DFT results

Q: What does DFT (PBE) give for ordered Mg0.5Zn0.5S0.75Se0.25 in No. 38 (ε_biax = -2% in the (100) plane)?
A: The V/N is 21.9 A^3/atom.

Q: What does WC give for YCaPS in No. 123?
A: The density of states within about 0.2 eV of the Fermi energy is 0.035 states/eV per atom.

Task: estimate the DFT (PBEsol) result for indium gallium aluminum phosphide (InGa4AlP6) in No. 146 (ε_biax = +2% in the (0001) plane).
Answer: unit-cell parameter a 6.868 Å, unit cell dimension c 19.06 Å, density 3.881 g cm⁻³, mean nearest-neighbour distance 2.389 Å, shortest bond length from Ga to its first coordination sphere 2.368 Å and largest Ga–ligand distance in the first coordination shell 2.425 Å

Q: What does DFT (PBEsol) give for dolomite-type BaB2TiO6 in No. 148 (+3% strain applied along the [0001] axis)?
A: The calculated minimum direct band gap is 2.706 eV.

Q: What does PET-OMAD-S (machine-learned potential) give for ordered GeS0.25Se0.5Te0.25 in No. 12?
A: The arithmetic mean of the Voigt and Reuss shear moduli is 33.12 GPa, the Young's modulus E in the Hill approximation is 84.35 GPa, the polycrystalline Poisson's ratio ν (Hill average) is 0.274, the longitudinal wave velocity of the polycrystalline aggregate is 4.294 km/s, the polycrystalline shear wave velocity is 2.397 km/s and the Debye temperature derived from elastic moduli is 284.0 K.

Task: estimate the DFT (PBE) result for lutetium aluminum oxide (LuAlO3) in No. 155.
Answer: density 7.458 g cm⁻³, mean nearest-neighbour distance 2.007 Å, unit-cell parameter a 5.265 Å, unit cell dimension c 13.91 Å and mean bond length between the Lu site and its 6 nearest neighbours 2.213 Å
When LuAlO3 (perovskite, Pnma) is measured, the density is 8.34 g/cm³ (single crystal).

Q: What does DFT (PBE) give for tantalum tungsten sulfide (TaWS4) in No. 187 ((0001) in-plane biaxial strain of +1%, no out-of-plane cell relaxation)?
A: The density of states within about 0.2 eV of the Fermi energy is 0.389 states/eV per atom.

Q: What does GW (G₀W₀@PBE) give for GeS in No. 160?
A: The calculated bandgap energy is 0.64 eV.
When GeS (orthorhombic) is measured, the band gap is 1.6 eV (indirect).

Q: What does DFT (PBEsol) give for an ultrathin sheet of tin sulfide (SnS)?
A: The ionisation energy is 4.45 eV.

Task: estimate the DFT (PBE) result for HfVO4 in Pc (at 4 GPa).
Answer: density of states within about 0.4 eV of the Fermi energy 0.334 states/eV per atom, spin polarization near the Fermi level 99.42 % and maximum site-projected spin moment 0.971 μ_B

Task: estimate the DFT (PBEsol) result for spinel FeRh4CuS8 in No. 216.
Answer: magnetization M 0.27 Bohr magnetons per atom

Task: estimate the PET-OMAD-S (machine-learned potential) result for Ta2HfCN2 in No. 156.
Answer: V/N 11.0 A^3/atom

Task: estimate the r²SCAN+D3(BJ) result for AlGaNSb in No. 160.
Answer: calculated bandgap energy 0.00 eV

Q: What does DFT (PBE) give for intermetallic RuCuAl4 in No. 123 (+6.75% shear, axes [100] and [001])?
A: The density of states within about 0.2 eV of the Fermi energy is 0.340 states/eV per atom.

Q: What does DFT-LDA give for cubic MnLaO3?
A: The density of states within about 0.2 eV of the Fermi energy is 0.244 states/eV per atom, the spin polarization near the Fermi level is -26.85 % and the maximum site-projected spin moment is 2.843 μ_B.
Measurements on MnLaO3 (orthorhombic, Pnma) find an ordered moment of 3.7 μB (for Mn, 4.2 K).

Task: estimate the DFT (PBE) result for CuAlF4 in Cmmm.
Answer: calculated bandgap energy 0.62 eV